Computed values

Within PBEsol, Pt3Al in Pm-3m (+2% biaxial strain in the (111) plane) is found to have a volume of 14.8 Å^3/atom. Li₂InScSSe₃ in P1, No. 1 (in the Li₂InAlSSe₃ lattice) was studied in r²SCAN (remark: doubtful), where its reciprocal of the direction-averaged inverse hole effective mass equals 1.022 m_0. LiTaO₂ (lithium tantalum oxide) in P6₃/mmc, No. 194 was studied in PBEsol, where its a equals 2.887 Å, its lattice constant c equals 10.45 Å, its mass per unit volume equals 9.681 g/cm3 and its mean nearest-neighbour (NN) spacing equals 2.110 Å. the Nb-Ag compound NbAg₄ in R3̄m, No. 166 was studied in r²SCAN, where its mass per unit volume equals 10.01 g/cm3, its mean nearest-neighbour (NN) spacing equals 2.873 Å, its a equals 2.873 Å, its lattice constant c equals 36.48 Å and its average Ag-site bond length (12 nearest neighbors) equals 2.904 Å. Within PBEsol+DMFT, corundum-type V2O3 in R-3c is found to have a maximum long-time d-shell magnetic moment in the paramagnetic phase of 1.627 Bohr magnetons, a largest instantaneous d-shell moment m_inst of 2.062 Bohr magnetons and a m*/m_band of 4.894. Hg₂Zn₄S₃Se₃ in P3m1, No. 156 was studied in r2SCANh, where its computed E_g (direct) equals 1.492 eV. Within r²SCAN, Sr₂GeO₂Se₂ in C2/m, No. 12 is found to have a computed energy band gap of 2.02 eV. AuAgCl6 in P312 was studied in rSCAN, where its computed E_g (direct) equals 0.612 eV. Ru₂B₃ (ruthenium boride) in P6₃/mmc, No. 194 was studied in PBEsol+DMFT, where its maximum long-time d-shell magnetic moment in the paramagnetic phase equals 0.063 Bohr magnetons, its largest instantaneous d-shell moment m_inst equals 1.513 Bohr magnetons and its m*/m_band equals 1.113. Cs₂ThI₆ (cesium thorium iodide) in Fm3̄m, No. 225 was studied in HSE06, where its volume equals 51.5 Å^3/atom. WAlO₄ (tungsten aluminum oxide) in C2/m, No. 12 was studied in LC-ωPBE, where its computed E_g (direct) equals 7.841 eV and its median ħω of optical transitions equals 15.40 eV. the La-Y-Co-Ga compound LaY₂Co₄Ga₂ in C2/m, No. 12 (+2.25% uniaxial strain parallel to [001]) was studied in GAM, where its computed energy band gap equals 0.00 eV. Within HSE06, LuNi₂TaO₆ (lutetium nickel tantalum oxide) in R3, No. 146 is found to have a computed energy band gap of 4.68 eV. CrAl₂S₄ (chromium aluminum sulfide) in P1̄, No. 2 was studied in r²SCAN (remark: doubtful: it includes the strain energy of another functional's geometry), where its E_f equals -1.12 eV/atom. CrCu5 in Cmmm (on the lattice of CrPt5) was studied in PBEsol, where its mean nearest-neighbour (NN) spacing equals 2.702 Å and its average Cu-site bond length (12 nearest neighbors) equals 2.738 Å. Within PET-MAD-S 1.6 (machine-learned potential), the V-Pd compound V₂Pd₃ in I4/mmm, No. 139 (+3% uniaxial strain parallel to [110]) is found to have a volume of 14.3 Å^3/atom.